Computed values

## monoclinic NaAgBr3 (P21/c, #14)
r2SCAN results
D_calc: 4.46 g cm⁻³
E_hull (compound itself excluded from the hull): 13 meV atom⁻¹
atomisation energy per atom: 2.49 eV atom⁻¹
electronic density of states at the Fermi level N(EF): 0.26 per eV per atom

## orthorhombic MgNiGa (Cmcm, #63)
r2SCAN results
D_calc: 5.85 g cm⁻³
atomisation energy per atom: 3.42 eV atom⁻¹
electronic density of states at the Fermi level N(EF): 0.35 per eV per atom

## tetragonal Cu2CoI4 (I-42m, #121)
r2SCAN+U+rVV10 results
D_calc: 5.46 g cm⁻³
E_hull (compound itself excluded from the hull): 6 meV atom⁻¹

## orthorhombic TaTcO4Cl4 (Cmm2, #35)
r2SCAN+rVV10 results
D_calc: 3.91 g cm⁻³
E_hull (compound itself excluded from the hull): 79 meV atom⁻¹
atomisation energy per atom: 4.77 eV atom⁻¹

## triclinic MnAsO4 (P-1, #2)
r2SCAN+U results
D_calc: 3.88 g cm⁻³

## monoclinic ordered Rb0.5Na0.5ScO2 (C2/m, #12)
r2SCAN results
D_calc: 4.00 g cm⁻³
E_hull (compound itself excluded from the hull): 71 meV atom⁻¹
atomisation energy per atom: 5.61 eV atom⁻¹

## monoclinic Cr2VWO8 (C2/m, #12)
r2SCAN+U results
D_calc: 6.29 g cm⁻³
E_hull (compound itself excluded from the hull): 6 meV atom⁻¹

## monoclinic VPN3 (C2/c, #15)
r2SCAN results
D_calc: 4.33 g cm⁻³
E_hull (compound itself excluded from the hull): 45 meV atom⁻¹
atomisation energy per atom: 5.21 eV atom⁻¹
electronic density of states at the Fermi level N(EF): 0.20 per eV per atom

## Ba3Ca2Cl9 (I-4m2)
r2SCAN+rVV10 results
D_calc: 3.10 g cm⁻³
atomisation energy per atom: 4.38 eV atom⁻¹
electronic density of states at the Fermi level N(EF): 0.029 per eV per atom

## tetragonal RbFe2OF5 (I41md, #109)
r2SCAN+U results
D_calc: 3.75 g cm⁻³

## cubic ScRhAs (F-43m, #216)
r2SCAN results
D_calc: 6.73 g cm⁻³
atomisation energy per atom: 5.14 eV atom⁻¹
electronic density of states at the Fermi level N(EF): 0.84 per eV per atom

## trigonal La2SiCl2 (P-3m1, #164)
r2SCAN results
D_calc: 4.10 g cm⁻³
E_hull (compound itself excluded from the hull): 8 meV atom⁻¹
atomisation energy per atom: 4.91 eV atom⁻¹

## Pt7Ga3 (Pmc21)
PBE results
D_calc: 17.04 g cm⁻³
E_hull (compound itself excluded from the hull): 12 meV atom⁻¹
atomisation energy per atom: 5.15 eV atom⁻¹
electronic density of states at the Fermi level N(EF): 0.55 per eV per atom

## kyawthuite (BiSbO4) (C2/c)
r2SCAN results
D_calc: 8.31 g cm⁻³
atomisation energy per atom: 4.21 eV atom⁻¹

## orthorhombic CuBS2 (Pna21, #33)
PBE results
D_calc: 4.01 g cm⁻³
atomisation energy per atom: 4.32 eV atom⁻¹

## orthorhombic LiMn2Cr2O8 (Imm2, #44)
r2SCAN results
D_calc: 4.29 g cm⁻³
E_hull (compound itself excluded from the hull): 69 meV atom⁻¹
atomisation energy per atom: 5.05 eV atom⁻¹

## CrSI (P21/m)
r2SCAN+rVV10 results
D_calc: 4.58 g cm⁻³
E_hull (compound itself excluded from the hull): 70 meV atom⁻¹
atomisation energy per atom: 3.56 eV atom⁻¹

## rhombohedral MgZnMn3Ti3O12 (R3, #146)
r2SCAN results
D_calc: 4.80 g cm⁻³
atomisation energy per atom: 5.70 eV atom⁻¹

## orthorhombic Sc2Se3 (Fddd, #70)
r2SCAN+rVV10 results
D_calc: 4.55 g cm⁻³
E_hull (compound itself excluded from the hull): -99 meV atom⁻¹
atomisation energy per atom: 5.28 eV atom⁻¹
expt.: density = 4.55 g/cm³ (Sc2S3 type, orthorhombic, 298 K), cohesive energy = 4.91 eV per atom (heats of formation)

## rhombohedral AlPO3 (R-3, #148)
r2SCAN+rVV10 results
D_calc: 3.07 g cm⁻³
E_hull (compound itself excluded from the hull): 270 meV atom⁻¹
atomisation energy per atom: 5.65 eV atom⁻¹

## orthorhombic Mn3Cr2N5 (Cmc21, #36)
r2SCAN+rVV10 results
D_calc: 5.03 g cm⁻³
atomisation energy per atom: 4.78 eV atom⁻¹
electronic density of states at the Fermi level N(EF): 0.365 per eV per atom

## monoclinic RbTi3O5N (C2/m, #12)
r2SCAN+rVV10 results
D_calc: 3.93 g cm⁻³
E_hull (compound itself excluded from the hull): 16 meV atom⁻¹
atomisation energy per atom: 6.38 eV atom⁻¹

## PbSbO2I (I4mm), no spin
vdW-DF-cx results
D_calc: 7.73 g cm⁻³

## Os2ZrSn (Fm-3m)
r2SCAN results
D_calc: 14.46 g cm⁻³
E_hull (compound itself excluded from the hull): 56 meV atom⁻¹
atomisation energy per atom: 6.58 eV atom⁻¹